Calculated properties

gas-phase reaction Ti(NMe2)3(OSiH3) → Ti(NMe2)3 + OSiH3 | CCSD(T)//PBE0-D3(BJ) (remark: not checked against measurements) | BDE at 298 K: 542.0 kJ/mol
gas-phase reaction AlCl2(NiPr2) → AlCl2 + NiPr2 | ωB97M(2)//PBE0-D3(BJ) (remark: not checked against measurements) | BDE at 298 K: 386.8 kJ/mol
gas-phase reaction LaCp2(SH) → LaCp2 + SH | ωB97M-V//PBE0-D3(BJ) (remark: not checked against measurements) | BDE at 298 K: 405.0 kJ/mol | Gibbs free energy of reaction at 298 K and 1 bar: 369 kJ/mol | Gibbs free energy of reaction at 500 K and 1 bar: 342 kJ/mol | Gibbs free energy of reaction at 700 K and 1 bar: 316 kJ/mol
gas-phase reaction AlCl2(NCO) → AlCl2 + NCO | r2SCAN-D4//PBE0-D3(BJ) (remark: not checked against measurements) | BDE at 298 K: 483.6 kJ/mol
gas-phase reaction GaH2(OtBu) → GaH2 + OtBu | ωB97M(2)//PBE0-D3(BJ) (remark: not checked against measurements) | BDE at 298 K: 406.0 kJ/mol
the gas-phase reaction AuCl(PMe3) → AuCl + PMe3 | ωB97M-V//PBE0-D3(BJ) (remark: this method missed its lab check) | BDE at 298 K: 281.0 kJ/mol | Gibbs free energy of reaction at 298 K and 1 bar: 234 kJ/mol | Gibbs free energy of reaction at 500 K and 1 bar: 201 kJ/mol | Gibbs free energy of reaction at 700 K and 1 bar: 168 kJ/mol
gas-phase reaction YCp2(tBu) → YCp2 + tBu | CCSD(T)//PBE0-D3(BJ) (remark: not checked against measurements; the program warned about an electronic state) | BDE at 298 K: 249.2 kJ/mol
gas-phase reaction HfCl3(OCH2CF3) → HfCl3 + OCH2CF3 | ωB97M-V//PBE0-D3(BJ) (remark: not checked against measurements) | BDE at 298 K: 508.1 kJ/mol | Gibbs free energy of reaction at 298 K and 1 bar: 455 kJ/mol | Gibbs free energy of reaction at 500 K and 1 bar: 416 kJ/mol | Gibbs free energy of reaction at 700 K and 1 bar: 378 kJ/mol
gas-phase reaction TaF4Cl → TaF3Cl + F | PBE0-D3(BJ) | BDE at 298 K: 554.8 kJ/mol | reaction entropy ΔSr (298 K, 1 bar): 152 J/(mol K)
gas-phase reaction SnH3(CF3) → SnH3 + CF3 | ωB97M-V//PBE0-D3(BJ) | BDE at 298 K: 281.6 kJ/mol | Gibbs free energy of reaction at 298 K and 1 bar: 233 kJ/mol | Gibbs free energy of reaction at 500 K and 1 bar: 199 kJ/mol | Gibbs free energy of reaction at 700 K and 1 bar: 167 kJ/mol
gas-phase reaction Si(NMe2)3(NEt2) → Si(NMe2)2(NEt2) + NMe2 | r2SCAN-D4//PBE0-D3(BJ) (remark: not checked against measurements) | BDE at 298 K: 371.1 kJ/mol
the gas-phase reaction BCl2(OSiMe3) → BCl2 + OSiMe3 | ωB97M(2)//PBE0-D3(BJ) (remark: not checked against measurements) | BDE at 298 K: 635.4 kJ/mol